## W diffusion along the coincidence interface of Ru(0001) with Ta-terminated WC-type TaN(0001), matched at 16:13 surface cells, rotated by 13.9°, TaN strained by 2.2% and 2.2%
DFT (r2SCAN) results
remark: this method missed its lab check; an idealized interface; metastable, as the host can rebuild around the defect
energy of the W_Ru–V_Ru pair relative to the most stable W state there: 1.38 eV